First-principles data

tetragonal CaTiO3, ε_[110] = +0.75%, uniaxial | PBEsol (remark: doubtful) | m_h* (harmonic average over directions): 1.992 m_e